First-principles data

Compound  Space group  Method  Result
ordered SrSe$_{0.75}$S$_{0.25}$  Pm$\bar{3}$m  GLLB-SC  electron effective mass 0.43 electron masses
Ga2Al2N3Sb  Cm  SOGGA  volume 15 Å³ per atom